DFT results

According to r2SCAN+U (on a learned potential's structures, which DFT didn't relax again where its forces were small, with any size correction from that potential's own relaxations), BiMnVO5 (P-1) has an interstitial Cu migration barrier along the lowest-energy path of 0.434 eV. At the r2SCAN (on a learned potential's structures, which DFT didn't relax again where its forces were small, with any size correction from that potential's own relaxations) level, α-Mg2GeO4 (ion: Cu, by: interstitial, directions: 1) shows an interstitial Cu migration barrier along the lowest-energy path of 1.078 eV. At the r2SCAN (on a learned potential's structures, which DFT didn't relax again where its forces were small, with any size correction from that potential's own relaxations) level, Ta3O6N (Cm) (ion: Cu, by: interstitial, directions: 1) (remark: here with no correction for the supercell's size) shows an interstitial Cu migration barrier along the lowest-energy path of 0.614 eV. At the r2SCAN (on a learned potential's structures, which DFT didn't relax again where its forces were small, with any size correction from that potential's own relaxations) level, Y3GaO6 (Cmc21) shows an interstitial Cu migration barrier along the lowest-energy path of 0.622 eV. According to r2SCAN+U (on a learned potential's structures, which DFT didn't relax again where its forces were small, with any size correction from that potential's own relaxations), lithium niobate-type MgTiO3 has an interstitial Cu migration barrier along the lowest-energy path of 0.666 eV. At the r2SCAN (on a learned potential's structures, which DFT didn't relax again where its forces were small, with any size correction from that potential's own relaxations) level, SrZn2O3 (Cmc21) (ion: Cu, by: interstitial, directions: 1) (remark: here with no correction for the supercell's size) shows an interstitial Cu migration barrier along the lowest-energy path of 0.657 eV. According to r2SCAN (on a learned potential's structures, which DFT didn't relax again where its forces were small, with any size correction from that potential's own relaxations), Al4ZrO8 (C2/m) (ion: Cu, by: interstitial, directions: 1) has an interstitial Cu migration barrier along the lowest-energy path of 0.097 eV. At the r2SCAN (on a learned potential's structures, which DFT didn't relax again where its forces were small, with any size correction from that potential's own relaxations) level, CdGeN2 (Pna21) shows an interstitial Cu migration barrier along the lowest-energy path of 0.76 eV. According to r2SCAN+U (on a learned potential's structures, which DFT didn't relax again where its forces were small, with any size correction from that potential's own relaxations), Ca5VO6 (C2/m) has an interstitial Cu migration barrier along the lowest-energy path of 0.683 eV. According to r2SCAN (on a learned potential's structures, which DFT didn't relax again where its forces were small, with any size correction from that potential's own relaxations), Ba3Sc2O6 (I4/mmm) has an interstitial Cu migration barrier along the lowest-energy path of 0.228 eV. At the r2SCAN (on a learned potential's structures, which DFT didn't relax again where its forces were small, with any size correction from that potential's own relaxations) level, γ-Ca2SiO4 (Pnma) shows an interstitial Cu migration barrier along the lowest-energy path of 0.324 eV. At the r2SCAN (on a learned potential's structures, which DFT didn't relax again where its forces were small, with any size correction from that potential's own relaxations) level, Mg2ZnO3 (Immm) (ion: Cu, by: interstitial, directions: 1) shows an interstitial Cu migration barrier along the lowest-energy path of 1.09 eV.